First-principles data

Task: estimate the DD-PBE0 on HSE06 geometries result for the Ga(Al)–Cu(i) center in alpha-Al2O3 (R-3c) (charge +3, spin 1, about C1 symmetry, nucleus: Cu with 6 O at 1.90 to 1.92 Å and 1 Al at 2.28 Å, part of the defect and with the most spin) (remark: transition-metal guests' couplings missed their lab check; much of the isotropic part may be the PAW potential's error; the orbital term is left out, and may be large).
Answer: ⁶³Cu isotropic hyperfine constant -322 MHz

Task: estimate the HSE06 result for La on Hf's site next to interstitial Cu in monoclinic HfO2 (P21/c) (charge -1, spin 1/2, about C1 symmetry, nucleus: Cu with 3 O at 1.94 to 2.23 Å and 4 Hf at 2.59 to 2.77 Å, part of the defect and with the most spin) (remark: transition-metal guests' couplings missed their lab check; this charge is never the stable one; much of the isotropic part may be the PAW potential's error; the orbital term is left out, and may be large).
Answer: ⁶³Cu isotropic hyperfine constant 1845 MHz

Task: estimate the r2SCAN on HSE06 geometries result for a Cu(Si) center in 3C-SiC (3C polytype, charge -2, spin 1/2, about C1 symmetry, nucleus: Cu with 4 C at 2.01 to 2.04 Å, part of the defect and with the most spin) (remark: transition-metal guests' couplings missed their lab check; much of the isotropic part may be the PAW potential's error; the orbital term is left out, and may be large).
Answer: ⁶³Cu isotropic hyperfine constant -127 MHz